Compound	Space group	System	Theory	Magnetic moment [μB/atom]
Fe3O5Sr2	Cmmm	-	PBEsol	0.90
BaNiO2	P3121	cell parameters taken from BaZnO2	r2SCAN	0.50
AgSnZnMnSe4	C2	spins 120° spiral	LDA	0.00
Ba2MnMoO6	Fm-3m	-	HSE06	0.50